{"compound": "Nb3 Te2", "space_group": "I4/mmm", "method": "r2SCAN", "plasma energy [eV]": 4.1, "root mean square Fermi speed [×10⁶ m/s]": 0.56, "states of both spins at Fermi level [per eV per atom]": 0.48, "electron phonon coupling lambda": 0.51, "transport electron phonon coupling": 0.54, "phonon energy below which half of the transport coupling lies [meV]": 17}
{"compound": "Cu3 Sc2 Y3", "space_group": "Immm", "method": "r2SCAN", "plasma energy (a) [eV]": 3.9, "plasma energy (b) [eV]": 3.6, "plasma energy (c) [eV]": 2.7}
{"compound": "yttrium platinum borocarbide", "space_group": "I4/mmm", "method": "r2SCAN", "plasma energy (a) [eV]": 5.1, "plasma energy (c) [eV]": 5.6}
{"compound": "Ni5Pt", "space_group": "Cmmm", "method": "PBEsol", "plasma energy (carriers by spin, majority) [eV]": 4.3, "states at Fermi level (carriers by spin, majority) [per eV per atom]": 0.18, "electron phonon coupling lambda (carriers by spin, majority)": 0.076, "transport electron phonon coupling (carriers by spin, majority)": 0.07, "plasma energy (carriers by spin, minority) [eV]": 4.1, "states at Fermi level (carriers by spin, minority) [per eV per atom]": 1.45}
{"compound": "In1 Li2 Mg1", "space_group": "Fm-3m", "method": "r2SCAN", "plasma energy [eV]": 6.7, "root mean square Fermi speed [×10⁶ m/s]": 1.06, "states of both spins at Fermi level [per eV per atom]": 0.29, "electron phonon coupling lambda": 0.38, "transport electron phonon coupling": 0.36, "phonon energy below which half of the transport coupling lies [meV]": 12}
{"compound": "C2 In1 Sn1 Zr4", "space_group": "P-6m2", "method": "PBEsol + spin-orbit coupling", "plasma energy (a) [eV]": 4.1, "plasma energy (c) [eV]": 2.6}
{"compound": "Pt1 Rh1 Sb2", "space_group": "P-3m1", "method": "r2SCAN", "plasma energy [eV]": 6.3, "root mean square Fermi speed [×10⁶ m/s]": 0.83, "states of both spins at Fermi level [per eV per atom]": 0.44, "electron phonon coupling lambda": 0.70, "transport electron phonon coupling": 0.71, "phonon energy below which half of the transport coupling lies [meV]": 8.0}
{"compound": "Mg4Ir7As6", "space_group": "Im-3m", "method": "r2SCAN", "plasma energy [eV]": 2.7, "root mean square Fermi speed [×10⁶ m/s]": 0.35, "coupling weighted logarithmic mean phonon energy [meV]": 12, "coupling weighted root mean square phonon energy [meV]": 15, "lambda times mean square phonon energy [meV²]": 150, "phonon energy below which half of lambda lies [meV]": 13}
{"compound": "CrRh2Te4", "space_group": "C2/m", "method": "PBEsol", "plasma energy (carriers by spin, each) [eV]": 1.7, "states at Fermi level (carriers by spin, each) [per eV per atom]": 0.26, "electron phonon coupling lambda (carriers by spin, each)": 0.42, "transport electron phonon coupling (carriers by spin, each)": 0.42}
{"compound": "Rh1 Si1 Ti1", "space_group": "Pnma", "method": "r2SCAN", "plasma energy [eV]": 2.7, "root mean square Fermi speed [×10⁶ m/s]": 0.22, "states of both spins at Fermi level [per eV per atom]": 0.82, "electron phonon coupling lambda": 0.72, "transport electron phonon coupling": 0.74, "phonon energy below which half of the transport coupling lies [meV]": 19}
{"compound": "Ta1 W3", "space_group": "P2/m", "method": "PBEsol + spin-orbit coupling", "plasma energy [eV]": 6.2, "root mean square Fermi speed [×10⁶ m/s]": 0.82, "coupling weighted logarithmic mean phonon energy [meV]": 18, "coupling weighted root mean square phonon energy [meV]": 20, "lambda times mean square phonon energy [meV²]": 65, "phonon energy below which half of lambda lies [meV]": 20}
{"compound": "P2 Ru2 Sr1", "space_group": "I4/mmm", "method": "r2SCAN", "plasma energy [eV]": 3.8, "root mean square Fermi speed [×10⁶ m/s]": 0.57, "states of both spins at Fermi level [per eV per atom]": 0.31, "electron phonon coupling lambda": 0.29, "transport electron phonon coupling": 0.32, "phonon energy below which half of the transport coupling lies [meV]": 14}
{"compound": "Cd2 Dy1", "space_group": "P6/mmm", "method": "r2SCAN", "plasma energy (a) [eV]": 4.7, "plasma energy (c) [eV]": 6.6}
{"compound": "HgSb2", "space_group": "P-3m1", "method": "PBEsol + spin-orbit coupling", "plasma energy [eV]": 5.8, "root mean square Fermi speed [×10⁶ m/s]": 1.01, "coupling weighted logarithmic mean phonon energy [meV]": 6.9, "coupling weighted root mean square phonon energy [meV]": 9.3, "lambda times mean square phonon energy [meV²]": 63, "phonon energy below which half of lambda lies [meV]": 6.7}
{"compound": "tantalum monoboride", "space_group": "Cmcm", "method": "r2SCAN", "plasma energy (a) [eV]": 4.4, "plasma energy (b) [eV]": 5.4, "plasma energy (c) [eV]": 5.5}
{"compound": "La1 Rh3", "space_group": "R-3m", "method": "r2SCAN", "plasma energy (a) [eV]": 3.9, "plasma energy (c) [eV]": 3.3}
{"compound": "B1 Zr2", "space_group": "R-3m", "method": "r2SCAN", "plasma energy [eV]": 3.7, "root mean square Fermi speed [×10⁶ m/s]": 0.41, "states of both spins at Fermi level [per eV per atom]": 0.52, "electron phonon coupling lambda": 0.53, "transport electron phonon coupling": 0.53, "phonon energy below which half of the transport coupling lies [meV]": 16}
{"compound": "In1 Ta2 Ti2", "space_group": "I4/mmm", "method": "PBEsol + spin-orbit coupling", "plasma energy [eV]": 4.4, "root mean square Fermi speed [×10⁶ m/s]": 0.37, "states of both spins at Fermi level [per eV per atom]": 0.94, "electron phonon coupling lambda": 0.51, "transport electron phonon coupling": 0.51, "phonon energy below which half of the transport coupling lies [meV]": 15}
{"compound": "Al1 Pd6 Se2", "space_group": "I4mm", "method": "r2SCAN", "plasma energy (a) [eV]": 3.2, "plasma energy (c) [eV]": 2.1}
{"compound": "Ti6CN2", "space_group": "P42/mnm", "method": "r2SCAN", "plasma energy [eV]": 3.4, "root mean square Fermi speed [×10⁶ m/s]": 0.33, "states of both spins at Fermi level [per eV per atom]": 0.49, "electron phonon coupling lambda": 0.32, "transport electron phonon coupling": 0.34, "phonon energy below which half of the transport coupling lies [meV]": 31}
{"compound": "fluorite-type LuH2", "space_group": "Fm-3m", "method": "r2SCAN", "plasma energy [eV]": 5.3, "root mean square Fermi speed [×10⁶ m/s]": 0.78, "coupling weighted logarithmic mean phonon energy [meV]": 25, "coupling weighted root mean square phonon energy [meV]": 70, "lambda times mean square phonon energy [meV²]": 1600, "phonon energy below which half of lambda lies [meV]": 15}
{"compound": "Ge2 Pd5 Sr1", "space_group": "Immm", "method": "r2SCAN", "plasma energy (a) [eV]": 3.2, "plasma energy (b) [eV]": 5.4, "plasma energy (c) [eV]": 3.4}
{"compound": "As2 Ni4 Sc1", "space_group": "P42/mnm", "method": "r2SCAN", "plasma energy [eV]": 2.9, "root mean square Fermi speed [×10⁶ m/s]": 0.29, "coupling weighted logarithmic mean phonon energy [meV]": 17, "coupling weighted root mean square phonon energy [meV]": 20, "lambda times mean square phonon energy [meV²]": 100, "phonon energy below which half of lambda lies [meV]": 18}
{"compound": "La3MgNi8", "space_group": "R3m", "method": "r2SCAN", "plasma energy (a) [eV]": 2.3, "plasma energy (c) [eV]": 1.5}
{"compound": "In1 Pd1 Y1", "space_group": "P-62m", "method": "r2SCAN", "plasma energy [eV]": 3.8, "root mean square Fermi speed [×10⁶ m/s]": 0.36, "states of both spins at Fermi level [per eV per atom]": 0.91, "electron phonon coupling lambda": 0.75, "transport electron phonon coupling": 0.73, "phonon energy below which half of the transport coupling lies [meV]": 13}
{"compound": "Ga5 Zr3", "space_group": "Cmcm", "method": "r2SCAN", "plasma energy [eV]": 3.1, "root mean square Fermi speed [×10⁶ m/s]": 0.44, "states of both spins at Fermi level [per eV per atom]": 0.34, "electron phonon coupling lambda": 0.32, "transport electron phonon coupling": 0.33, "phonon energy below which half of the transport coupling lies [meV]": 16}
{"compound": "As1 Nb3 Te3", "space_group": "P63/m", "method": "PBEsol + spin-orbit coupling", "plasma energy (a) [eV]": 1.3, "plasma energy (c) [eV]": 2.3}
{"compound": "titanium aluminium carbide 312 MAX phase", "method": "r2SCAN", "plasma energy [eV]": 3.3, "root mean square Fermi speed [×10⁶ m/s]": 0.42, "states of both spins at Fermi level [per eV per atom]": 0.30, "electron phonon coupling lambda": 0.19, "transport electron phonon coupling": 0.20, "phonon energy below which half of the transport coupling lies [meV]": 34}
{"compound": "SmCuCd", "space_group": "P-62m", "method": "r2SCAN", "plasma energy [eV]": 4.0, "root mean square Fermi speed [×10⁶ m/s]": 0.43, "states of both spins at Fermi level [per eV per atom]": 0.70, "electron phonon coupling lambda": 0.50, "transport electron phonon coupling": 0.52, "phonon energy below which half of the transport coupling lies [meV]": 10}
{"compound": "LuZnSn2", "space_group": "P4/nmm", "method": "r2SCAN", "plasma energy (a) [eV]": 6.1, "plasma energy (c) [eV]": 4.4}
{"compound": "Ca2 Ge2 Sn1", "space_group": "P4/mbm", "method": "r2SCAN", "plasma energy (a) [eV]": 4.5, "plasma energy (c) [eV]": 3.2}
{"compound": "Al9 Ca2 Sr3", "space_group": "R-3m", "method": "r2SCAN", "plasma energy [eV]": 3.2, "root mean square Fermi speed [×10⁶ m/s]": 0.52, "coupling weighted logarithmic mean phonon energy [meV]": 21, "coupling weighted root mean square phonon energy [meV]": 24, "lambda times mean square phonon energy [meV²]": 180, "phonon energy below which half of lambda lies [meV]": 23}